Computed values

## InC6 (space group P6/mmm, #191)
optB88-vdW results
remark: doubtful: it includes the strain energy of another functional's geometry
ΔEf: 0.21 eV/atom

## AlGa5N6 (space group P3m1, #156)
PBE results
ΔEf: -0.59 eV/atom

## Ta3Hf2O10 (space group C2/m, #12)
PBE results
remark: doubtful: it includes the strain energy of another functional's geometry
ΔEf: -2.72 eV/atom

## CaIrO3-type Ga2O3
PBEsol+D3 results
remark: doubtful: it includes the strain energy of another functional's geometry
ΔEf: -1.76 eV/atom
experiment: Ga2O3 (monoclinic, C2/m): formation enthalpy = -1089.1 kJ/mol, or -2.2576 eV/atom (298 K)

## ScLaCaO4 (space group I4mm, #107)
LDA results
ΔEf: -2.99 eV/atom

## Sr3P4 (space group Fdd2)
PBE+D3(BJ) results
remark: doubtful: it includes the strain energy of another functional's geometry
ΔEf: -1.01 eV/atom

## MoTiAu2O6 (space group P4/mmm, #123)
r2SCAN results
ΔEf: -1.44 eV/atom

## In6TeO12 (space group R-3, #148)
PBEsol results
ΔEf: -1.58 eV/atom

## AlB3P4 (space group C2/m, #12)
rVV10 results
ΔEf: -0.01 eV/atom

## Al3Zr4C6 (space group P63/mmc, #194)
PBEsol results
ΔEf: -0.66 eV/atom

## ordered Mg0.5Zn0.5O (space group R3m, #160)
PBEsol results
ΔEf: -2.09 eV/atom

## MoVS2Te2 (space group P-6m2, #187)
PBE results
remark: doubtful: it includes the strain energy of another functional's geometry
ΔEf: -0.47 eV/atom

## NbHf7C4 (space group R3m, #160)
r2SCAN results
remark: doubtful: it includes the strain energy of another functional's geometry
ΔEf: -0.79 eV/atom

## Co3NiSiSn (space group P3m1, #156)
SevenNet-0 (machine-learned potential) results
ΔEf: -0.20 eV/atom

## Al2In2PSbAs2 (space group C2, #5)
PET-OMAD-S (machine-learned potential) results
ΔEf: -0.26 eV/atom

## SnWS4 (space group P-3m1, #164)
r²SCAN+D3(BJ) results
ΔEf: -0.53 eV/atom

## Co2Pd2GeSi3 (space group Pm, #6)
r²SCAN+rVV10 results
remark: doubtful: it includes the strain energy of another functional's geometry
ΔEf: -0.41 eV/atom

## ordered WSi0.5Ge0.5 (space group Pmmm, #47)
PBE results
ΔEf: 0.36 eV/atom

## ReNbS4, atomically thin sheet
PBEsol results
ΔEf: -1.00 eV/atom

## Pd2Y2SiTe (space group R3m, #160)
LDA results
remark: doubtful: it includes the strain energy of another functional's geometry
ΔEf: -1.02 eV/atom

## B20 CoSi (space group P213, #198)
rSCAN results
ΔEf: -0.47 eV/atom
experiment: formation enthalpy = -100.3 kJ/mol, or -0.5198 eV/atom

## NbTaC (space group P2/m, #10)
WC results
remark: doubtful: it includes the strain energy of another functional's geometry
ΔEf: -0.62 eV/atom

## ordered CoSe0.5S0.5 (space group P-6m2, #187)
PET-OMat-S (machine-learned potential) results
ΔEf: -0.20 eV/atom

## Sc4AlInN6 (space group Pm)
RPBE results
remark: doubtful: it includes the strain energy of another functional's geometry
ΔEf: -1.39 eV/atom

## WTaCN (space group P3m1, #156)
PET-OMat-S (machine-learned potential) results
ΔEf: -0.40 eV/atom

## RuW (space group Fd-3m, #227)
MACE-MPA-0 (machine-learned potential) results
ΔEf: 0.15 eV/atom

## Ga3Te2S (space group P-3m1, #164)
LDA results
remark: doubtful: it includes the strain energy of another functional's geometry
ΔEf: -0.29 eV/atom

## AuRbBr3 (space group C2/m, #12)
PW91 results
ΔEf: -0.97 eV/atom

## NbZr2CN2 (space group Pm, #6)
rVV10 results
ΔEf: -0.97 eV/atom

## SnC (space group P63mc, #186), started as P63mc
LDA results
remark: doubtful: it includes the strain energy of another functional's geometry
ΔEf: 0.79 eV/atom

## SnBi2MgO6 (space group Cm, #8)
PBE results
ΔEf: -1.56 eV/atom

## PtZrS2Se2 (space group Pm, #6)
r²SCAN+rVV10 results
remark: doubtful: it includes the strain energy of another functional's geometry
ΔEf: -1.01 eV/atom